Calculated properties

Q: What does r2SCAN+rVV10 give for the (101) surface of Ba2SiSe2S2 [P21/m]?
A: The E_surf is 0.46 J m⁻².

Task: estimate the r²SCAN result for the (010) surface of RbAgS3 [C2/c].
Answer: E_surf 0.10 J m⁻²

Task: estimate the r²SCAN result for the (01-13) surface of Al1 Cr7 Ta3 V1 [P3m1, #156] (spin-paired calculation).
Answer: E_surf 3.10 J m⁻²

Task: estimate the r²SCAN result for the (3 3 1) surface of spinel CdGa2O4 [Fd-3m, #227] (remark: may be polar).
Answer: E_surf 1.41 J m⁻²

Task: estimate the r²SCAN result for the (1 0 1) surface of In2 Se4 Zn1 [I-4, #82] (remark: may be polar).
Answer: E_surf 0.45 J m⁻²

Task: estimate the r²SCAN result for the (11-22) surface of BiAlTeO6 [P312].
Answer: E_surf 1.01 J m⁻²

Q: What does r2SCAN+rVV10 give for the (2 1 1) surface of Pr1 Sn3 [Pm-3m, #221]?
A: The E_surf is 0.75 J m⁻².

Task: estimate the r²SCAN result for the (1 0 0) surface of Al16 Ni7 Zr6 [Fm-3m, #225] (spin-paired calculation).
Answer: E_surf 2.04 J m⁻²

Task: estimate the r²SCAN result for the (121) surface of orthorhombic CaVO3 [Pnma].
Answer: E_surf 1.10 J m⁻²

Task: estimate the r2SCAN+rVV10 result for the (1 0 0) surface of Al7 La2 Mg1 [P-4m2, #115].
Answer: E_surf 1.12 J m⁻²

Task: estimate the r²SCAN result for the (1 1 -1) surface of Ga5 Rh2 [C2/c, #15].
Answer: E_surf 1.10 J m⁻²

Task: estimate the r2SCAN+rVV10 result for the (0 0 1) surface of As1 Ce1 N1 Ru1 [P4/nmm, #129].
Answer: E_surf 1.27 J m⁻²

Q: What does r2SCAN+rVV10 give for the (0 4 1) surface of S1 Sb1 [P21/c, #14]?
A: The E_surf is 0.19 J m⁻².

Task: estimate the r2SCAN+rVV10 result for the (01-12) surface of F6 Pt1 Zn1 [R-3, #148].
Answer: E_surf 0.56 J m⁻²

Q: What does r²SCAN give for the (0001) surface of rhombohedral Bi2Te3 [R-3m, #166]?
A: The E_surf is 0.04 J m⁻².

Q: What does r2SCAN+rVV10 give for the (1 0 0) surface of As3 Bi4 Se1 [Pm, #6]?
A: The E_surf is 0.40 J m⁻².

Task: estimate the r²SCAN result for the (1 0 0) surface of Ir1 Mg1 Ni1 [Imma, #74].
Answer: E_surf 1.97 J m⁻²

Q: What does r2SCAN+rVV10 give for the (0001) surface of Bi1 Ho1 Te3 [R3m, #160]?
A: The E_surf is 0.18 J m⁻².

Q: What does r²SCAN give for the (1 1 1) surface of Ag1 Cu4 Nd1 [F-43m, #216]?
A: The E_surf is 1.36 J m⁻².

Task: estimate the r²SCAN result for the (1 0 0) surface of C1 Hf4 N1 [I41md, #109].
Answer: E_surf 2.42 J m⁻²

Task: estimate the r2SCAN+rVV10 result for the (1 0 5) surface of La4 O4 Sb3 [I4/mmm, #139].
Answer: E_surf 0.77 J m⁻²

Task: estimate the r²SCAN result for the (10-14) surface of α-Rh2O3.
Answer: E_surf 1.94 J m⁻²

Task: estimate the r²SCAN result for the (11-22) surface of CaNi2F6 [P-31m].
Answer: E_surf 0.77 J m⁻²

Q: What does r²SCAN give for the (2 1 1) surface of B2 Co1 Fe2 [P4/mbm, #127]?
A: The E_surf is 2.67 J m⁻².